{"compound": "gadolinium-doped wurtzite AlN (8.33% of cation sites)", "system": "(0001) film at -1% biaxial strain, one quasi-random Al44Gd4N48 cell", "method": "r2SCAN+rVV10", "V per cation [Å3]": 21.60, "axial ratio": 1.616, "average internal parameter u": 0.3807, "σ∥ (mean in-plane stress, tensile positive) [GPa]": -4.3}
{"compound": "wurtzite-structure GaN with an overall cation-site Sc fraction of 16.7% and the dopants filling adjacent cation layers along c in turn", "system": "stress-free, Ga40Sc8N48 cell", "method": "r2SCAN+rVV10", "V per cation [Å3]": 23.59, "axial ratio": 1.621, "average internal parameter u": 0.3783}
{"compound": "Pca2₁ HfO₂ with Sc on 6.25% and Nb on 6.25% of the cation sites", "system": "stress-free, one quasi-random Hf28Sc2Nb2O64 cell, uniform polarization reversal with the polar and spacer layers swapping roles", "method": "r2SCAN+rVV10", "remark": "another path to the same state is lower", "average volume per cation in the transition-state structure [Å3]": 34.94, "calculated Eg (at the transition state) [eV]": 3.98}
{"compound": "planar-constrained hexagonal h-GaN with 4.17% of the cations replaced by B", "system": "clamped to the wurtzite phase's (0001) plane at -1% biaxial strain, one quasi-random Ga46B2N48 cell", "method": "r2SCAN+rVV10", "V per cation [Å3]": 22.17, "axial ratio": 1.687, "σ∥ (mean in-plane stress, tensile positive) [GPa]": -21.8}
{"compound": "Pca2₁ HfO₂ with Gd on 3.12% and Ta on 3.12% of the cation sites", "system": "stress-free, one quasi-random Hf30GdTaO64 cell, uniform polarization reversal with oxygen crossing the cation planes, through Pbcm", "method": "r2SCAN+rVV10", "remark": "4f levels left out", "average volume per cation in the transition-state structure [Å3]": 32.46, "calculated Eg (at the transition state) [eV]": 4.29}
{"compound": "tetragonal (P42/nmc) ZrO2 with Y on 6.25% of the cation sites and compensating vacancies on 1.56% of the O sites", "system": "clamped to the polar phase's (001) plane at 0% biaxial strain, in its own lowest orientation, one quasi-random Zr30Y2O63 cell", "method": "r2SCAN+rVV10", "V per cation [Å3]": 34.13, "σ∥ (mean in-plane stress, tensile positive) [GPa]": 2.1}
{"compound": "orthorhombic Pca2_1 HfO₂ with Y and Ce on 6.25% and 3.12% of the cation sites and compensating V_O on 1.56% of the O sites", "system": "stress-free, one quasi-random Hf29Y2CeO63 cell, uniform polarization reversal with oxygen crossing the cation planes, through Pbcm", "method": "r2SCAN+rVV10", "average volume per cation in the transition-state structure [Å3]": 33.09, "calculated Eg (at the transition state) [eV]": 1.94}
{"compound": "B3 (zinc blende) AlN substitutionally doped with 8.33 cation% Hf and 8.33 anion% C", "system": "stress-free, one quasi-random Al44Hf4C4N44 cell", "method": "r2SCAN+rVV10", "V per cation [Å3]": 21.71}
{"compound": "rock salt GaN with Mg on 25% of the cation sites and Ta on 12.5% of the cation sites", "system": "stress-free, one quasi-random Ga30Mg12Ta6N48 cell", "method": "r2SCAN+rVV10", "V per cation [Å3]": 19.57}
{"compound": "rock salt Al0.67Sc0.33N with Mg on 2.08% of the cation sites and O on 2.08% of the anion sites", "system": "stress-free, one quasi-random Al31Sc16MgN47O cell", "method": "r2SCAN+rVV10", "V per cation [Å3]": 18.75}
{"compound": "gadolinium-doped wurtzite GaN (50% of cation sites)", "system": "stress-free, one quasi-random Ga24Gd24N48 cell, lowest unconstrained path found for polarization reversal in 48 formula units", "method": "r2SCAN+rVV10", "remark": "4f levels left out", "average volume per cation in the transition-state structure [Å3]": 29.64, "c/a ratio at the transition state": 1.469, "calculated Eg (at the transition state) [eV]": 1.81}
{"compound": "Mg/V co-doped zinc-blende AlN (33.3% Mg and 16.7% V, as fractions of cation sites)", "system": "stress-free, one quasi-random Al24Mg16V8N48 cell", "method": "r2SCAN+rVV10", "V per cation [Å3]": 22.57}